First-principles data

crystal; case; theory; remark; ¹⁷O quadrupole coupling C_Q (eQV_zz/h) [MHz]
InGaZnO₄ (amorphous); O atom (bonded to 1 In, 1 Ga and 1 Zn at 1.83 to 2.18 Å), sample 2, generated by quenching, no defect introduced; LAK on r²SCAN geometries; "such values missed their lab check; a learned potential made the glass"; 3.56